{"compound": "Ba3CuIn2", "space_group": "#15", "method": "r2SCAN", "distance between the nearest copper and indium atoms [Å]": 2.64, "distance between the nearest barium and copper atoms [Å]": 3.37}
{"compound": "MnFe4Zn", "space_group": "#164", "method": "r2SCAN", "distance between nearest iron atoms [Å]": 2.47, "distance between the nearest manganese and zinc atoms [Å]": 2.50}
{"compound": "Zr3Ga3Al", "space_group": "#12", "method": "r2SCAN", "distance between the nearest gallium and aluminum atoms [Å]": 2.48, "distance between nearest gallium atoms [Å]": 2.52, "distance between the nearest zirconium and gallium atoms [Å]": 2.80}
{"compound": "Ba3Ag4", "space_group": "#12", "method": "r2SCAN", "distance between nearest silver atoms [Å]": 2.80, "distance between the nearest barium and silver atoms [Å]": 3.45}
{"compound": "CaRuCuGe2", "space_group": "#119", "method": "r2SCAN", "distance between the nearest copper and germanium atoms [Å]": 2.44, "distance between the nearest ruthenium and germanium atoms [Å]": 2.44, "distance between the nearest calcium and germanium atoms [Å]": 3.16}
{"compound": "BiMnIn2Se6", "space_group": "#15", "method": "r2SCAN+rVV10", "distance between the nearest manganese and selenium atoms [Å]": 2.52, "distance between the nearest indium and selenium atoms [Å]": 2.58, "distance between the nearest bismuth and selenium atoms [Å]": 2.86}
{"compound": "Sn2SeI2", "space_group": "R-3m", "method": "r2SCAN+rVV10", "distance between the nearest tin and selenium atoms [Å]": 3.02, "distance between the nearest tin and iodine atoms [Å]": 3.17}
{"compound": "ordered SrTe0.25Se0.75", "space_group": "#13", "method": "r2SCAN+rVV10", "distance between the nearest strontium and selenium atoms [Å]": 3.08, "distance between the nearest strontium and tellurium atoms [Å]": 3.24}
{"compound": "CrFe3Pd6", "space_group": "P21/m", "method": "r2SCAN", "distance between nearest iron atoms [Å]": 2.60, "distance between the nearest iron and palladium atoms [Å]": 2.63, "distance between the nearest chromium and palladium atoms [Å]": 2.65}
{"compound": "Ba21Ge2O5", "space_group": "#227", "method": "r2SCAN", "distance between the nearest barium and oxygen atoms [Å]": 2.66, "distance between the nearest barium and germanium atoms [Å]": 3.75, "distance between nearest barium atoms [Å]": 3.76}
{"compound": "Cs2Pa2Se5", "space_group": "Cmce", "method": "r2SCAN+rVV10", "distance between the nearest protactinium and selenium atoms [Å]": 2.88, "distance between the nearest cesium and selenium atoms [Å]": 3.55}
{"compound": "Ga4Sb2O9", "space_group": "#55", "method": "r2SCAN", "distance between the nearest gallium and oxygen atoms [Å]": 1.79, "distance between the nearest antimony and oxygen atoms [Å]": 2.01}
{"compound": "RbIBr4", "space_group": "#15", "method": "r2SCAN+rVV10", "distance between the nearest iodine and bromine atoms [Å]": 2.68, "distance between the nearest rubidium and bromine atoms [Å]": 3.51}
{"compound": "Mg3Au", "space_group": "P63/mmc", "method": "r2SCAN", "distance between the nearest magnesium and gold atoms [Å]": 2.70}
{"compound": "Na2Y2UTe6", "space_group": "C2/m", "method": "r2SCAN+rVV10", "distance between the nearest uranium and tellurium atoms [Å]": 3.07, "distance between the nearest yttrium and tellurium atoms [Å]": 3.08, "distance between the nearest sodium and tellurium atoms [Å]": 3.20}
{"compound": "TlCaMnCl6", "space_group": "#147", "method": "r2SCAN+U+rVV10", "distance between the nearest manganese and chlorine atoms [Å]": 2.41, "distance between the nearest thallium and chlorine atoms [Å]": 2.64, "distance between the nearest calcium and chlorine atoms [Å]": 2.65}
{"compound": "Na2Pb(SeO4)2", "space_group": "#166", "method": "r2SCAN", "distance between the nearest selenium and oxygen atoms [Å]": 1.64, "distance between the nearest sodium and oxygen atoms [Å]": 2.44, "distance between the nearest lead and oxygen atoms [Å]": 2.58}
{"compound": "PaNH2", "space_group": "Pmmn", "method": "r2SCAN", "distance between nearest hydrogen atoms [Å]": 1.97, "distance between the nearest protactinium and hydrogen atoms [Å]": 2.25, "distance between the nearest protactinium and nitrogen atoms [Å]": 2.31}
{"compound": "La4IrPtAg2", "space_group": "#10", "method": "r2SCAN", "distance between the nearest lanthanum and iridium atoms [Å]": 2.89, "distance between the nearest lanthanum and platinum atoms [Å]": 2.96, "distance between the nearest lanthanum and silver atoms [Å]": 3.20}
{"compound": "Y3TiNi8", "space_group": "R3m", "method": "r2SCAN", "distance between nearest nickel atoms [Å]": 2.42, "distance between the nearest titanium and nickel atoms [Å]": 2.77, "distance between the nearest yttrium and nickel atoms [Å]": 2.79}
{"compound": "P11I3", "space_group": "Cm", "method": "r2SCAN+rVV10", "distance between nearest phosphorus atoms [Å]": 2.19, "distance between the nearest phosphorus and iodine atoms [Å]": 2.46}
{"compound": "Cu7Ag", "space_group": "#12", "method": "r2SCAN", "distance between nearest copper atoms [Å]": 2.50, "distance between the nearest copper and silver atoms [Å]": 2.61}
{"compound": "SrLaMg2", "space_group": "#225", "method": "r2SCAN", "distance between the nearest lanthanum and magnesium atoms [Å]": 3.54, "distance between the nearest strontium and magnesium atoms [Å]": 3.54}
{"compound": "TaWMoCr", "space_group": "F-43m", "method": "r2SCAN", "distance between the nearest tantalum and chromium atoms [Å]": 2.70, "distance between the nearest tantalum and molybdenum atoms [Å]": 2.70, "distance between the nearest tungsten and molybdenum atoms [Å]": 2.70}